Calculated properties

Formula, Case, Method, Electron affinity [eV]
GaBNP, "neutral gallium antisite on the boron site in a sheet, calculated in a cell of 32 atoms", PBEsol, 4.09